Calculated properties

compound, symmetry, case, theory, frequency below which heat is carried (50%) [cm-1], frequency below which heat is carried (90%) [cm-1]
K2Mn3V2O11C, P63/m, at T = 300 K, r2SCAN+U, 62, 173